Simulation summary

Task: estimate the transition-state theory on ωB97M-V//r2SCAN+rVV10 with a CCSD(T) cluster correction result for the etch step (*O)3SiF + HF(g) + HF(g) → (*O)2SiF2 + *OH + HF(g) (HF breaking the Si-O back bond, with a second HF as the proton's relay) on α-cristobalite SiO2(101) with 4.9 ≡Si-OH per nm² (one OH per surface Si bearing it) (1.63 nm² cell) (remark: r2SCAN+rVV10 missed its lab check on barriers).
Answer: log10 of the kinetic constant in s⁻¹ for the adsorbed molecule passing over the barrier at 25 °C -14.8, log10 of the kinetic constant in s⁻¹ for the adsorbed molecule passing over the barrier at 250 °C -3.3 and log10 of the kinetic constant in s⁻¹ for the adsorbed molecule passing over the barrier at 600 °C 2.7